ordered Sn0.25Ge0.25Si0.5O2 in Pmmm, +1.5% [100]/[001] shear strain by RPBE -> average electron effective mass 0.28 m_e
HfSn2SiO8 in Pm by GGA-PBE -> average electron effective mass 0.32 m_e
Al4TeSe2S in P31m by PBE+D3(BJ) -> average electron effective mass 0.47 m_e
YAgSTe in Pmm2, +1% isotropic strain within the (001) plane by r2SCAN meta-GGA -> average electron effective mass 0.41 m_e
Hf2ZrS2Se4, two-dimensional (2D) nanosheet, in-plane uniaxial ε = +1.5%, ⊥ shortest lattice translation by DFT-LDA (remark: doubtful) -> average electron effective mass 0.41 m_e
ordered Sn0.5Ge0.5S0.5Se1.5 in P3m1 by r²SCAN+D3(BJ) -> average electron effective mass 0.38 m_e
ordered In0.75Ga0.25Se0.75S0.25 in P3m1, +1.5% isotropic strain within the (0001) plane by PBE+D3(BJ) (remark: doubtful: the gap is so narrow that the bands may be inverted) -> average electron effective mass 0.06 m_e
HfSeS in P-3m1 by r²SCAN+rVV10 -> average electron effective mass 0.53 m_e
PbWSe4 in I4_1/a by r²SCAN+rVV10 -> average electron effective mass 3.19 m_e
CaBa3O8 in R-3 by DFT-LDA -> average electron effective mass 0.70 m_e
defect chalcopyrite zinc thiogallate, -1% uniaxial deformation along [100] by GGA-PBEsol -> average electron effective mass 0.22 m_e
Y3Al2GaO9 in P-3m1 by GGA-PBE -> average electron effective mass 0.48 m_e
CdHgZnS3 in P3m1 by PBE+D3(BJ) -> average electron effective mass 0.08 m_e
K4SbNbO6 in P3 by DFT-LDA (remark: doubtful) -> average electron effective mass 1.76 m_e
cubic CsO4Cl in F-43m, +1% uniaxial deformation along [110] by GGA-PBE -> average electron effective mass 0.57 m_e
silica (SiO2) in C222_1, -3% isotropic strain within the (100) plane by GLLB-SC -> average electron effective mass 0.57 m_e; vs expt.: SiO2 (amorphous): electron mass = 0.5 m_e (film, tunnelling effective mass, thermally grown thin oxide, Fowler-Nordheim tunnelling)
K2GeBr6 in P4/mnc, keeping the K2SnBr6 lattice by PBE+D3(BJ) -> average electron effective mass 0.51 m_e
Ti2Ni2AlSb in R3m, -1.6% biaxial strain in the (0001) plane by GGA-PBEsol -> average electron effective mass 0.80 m_e
ordered Sn0.25Ge0.75Te in Cm by MS2 (remark: doubtful) -> average electron effective mass 0.25 m_e
lithium nitride hydride (Li4NH) in I4_1/a, biaxially strained by +2% in the (100) plane, cell otherwise fixed by GGA-PBEsol -> average electron effective mass 0.47 m_e
Y3GaO6 in Cmc21, +1% uniaxial strain along [001] by GLLB-SC -> average electron effective mass 0.54 m_e
thortveitite-type In2Ge2O7 in C2/m by r2SCAN meta-GGA -> average electron effective mass 0.27 m_e
ordered Cd0.5Zn0.5S in R3m, -2.4% uniaxial deformation along [0001] by GGA-PBE -> average electron effective mass 0.15 m_e
ordered Mg0.8Zn0.2O in I4/m by revPBE -> average electron effective mass 0.30 m_e